freestanding (101)-oriented HfO2 thin film 5 cation layers thick, cut from the ferroelectric orthorhombic Pca2_1 phase, polar axis c, bare
functional: r2SCAN+rVV10
remark: not checked against measurements; it may have no barrier to the lower form; only metastable
mean cation–anion bond length in cation layer 1 (numbered from the positively polarized face): 1.999 Å
mean cation–anion bond length in cation layer 2 (numbered from the positively polarized face): 2.104 Å
mean cation–anion bond length in cation layer 3 (numbered from the positively polarized face): 2.121 Å
mean cation–anion bond length in cation layer 4 (numbered from the positively polarized face): 2.121 Å
mean cation–anion bond length in cation layer 5 (numbered from the positively polarized face): 2.061 Å